Computed values

clean Ru(0001), inhibitor layer of acetylacetone (enol) (bound by Hacac → C5H7O2* + ½ H2), 1.57 nm² supercell by r²SCAN+rVV10 (remark: this method missed its lab check on layers' densities and losses) -> full-layer coverage, until sites run out or further molecules gain over 1.9 eV less than the first 2.5 molecules per nm²
amorphous Al2O3 with 7.2 OH per nm², inhibitor layer of methanethiol (bound by MeSH + OH* → CH3S* + H2O), 1.11 nm² cell by r²SCAN+rVV10 (remark: this method missed its lab check on layers' densities and losses; one patch of a glass that a learned potential made; the full layer is unfavourable at 200 °C and 100 Pa; the slab has a lower form) -> full-layer coverage, until sites run out or further molecules gain over 0.5 eV less than the first 4.5 molecules per nm²